Computed values

RuO$_{3}$ on Ru(10-15) | rev-vdW-DF2 | shortest bond from adsorbate Ru to surface Ru 2.60 Å | shortest bond from adsorbate O to surface Ru 1.85 Å | longest Ru-O bond length within the adsorbate 2.03 Å